## BaRh₂Zn₂ (space group I4/mmm)
PET-OMat-S (machine-learned potential) results
lowest zone-center optical phonon frequency (negative if imaginary): 25.77 cm^-1

## Y₆AlSb₂ (space group P6̄2m)
PET-OMAD-S (machine-learned potential) results
lowest zone-center optical phonon frequency (negative if imaginary): 64.32 cm^-1

## CaZnPtGe₂ (space group I4̄m2)
PET-OMat-S (machine-learned potential) results
lowest zone-center optical phonon frequency (negative if imaginary): 35.23 cm^-1

## Ta₃Se₄ (space group P6₃/m)
PET-OMat-S (machine-learned potential) results
lowest zone-center optical phonon frequency (negative if imaginary): 53.32 cm^-1

## AgZnVO₄ (space group I4̄)
PET-OMat-S (machine-learned potential) results
lowest zone-center optical phonon frequency (negative if imaginary): 52.82 cm^-1

## Fr₂PoCl₄Br₂ (space group I4/mmm)
DFT-PBEsol results
lowest zone-center optical phonon frequency (negative if imaginary): 27.81 cm^-1
orientationally averaged electronic relative permittivity εr,∞: 3.564
isotropically averaged refractive index n(λ → ∞): 1.888
birefringence Δn (ne − no): 0.076

## YPd₂Zn₄ (space group P4₂/mnm)
PET-OMat-S (machine-learned potential) results
lowest zone-center optical phonon frequency (negative if imaginary): 43.05 cm^-1

## Pt₆AuCu₅ (space group Immm)
DFT-PBEsol results
lowest zone-center optical phonon frequency (negative if imaginary): 60.60 cm^-1

## AgAl6 (space group I4/mmm)
DFT-PBEsol results
lowest zone-center optical phonon frequency (negative if imaginary): 55.62 cm^-1

## La₃Bi₂S (space group P3̄m1)
DFT-PBEsol results
lowest zone-center optical phonon frequency (negative if imaginary): 63.85 cm^-1

## Co₂PdNi₄ (space group R3̄m)
MACE-MPA-0 (machine-learned potential) results
lowest zone-center optical phonon frequency (negative if imaginary): 64.50 cm^-1

## BaAg₂BiAs (space group P4/nmm)
DFT-PBEsol results
lowest zone-center optical phonon frequency (negative if imaginary): 26.63 cm^-1

## Hf₂WTiO₈ (space group Immm)
SevenNet-l3i5 (machine-learned potential) results
lowest zone-center optical phonon frequency (negative if imaginary): -104.2 cm^-1

## Fe₇Co (space group P6̄m2)
SevenNet-l3i5 (machine-learned potential) results
lowest zone-center optical phonon frequency (negative if imaginary): 58.83 cm^-1

## W₄Mo₄Cr (space group Fmmm)
DFT-PBEsol results
lowest zone-center optical phonon frequency (negative if imaginary): 127.1 cm^-1

## HfSn₃S₅Se₃ (space group Pm)
rVV10 results
lowest zone-center optical phonon frequency (negative if imaginary): 38.07 cm^-1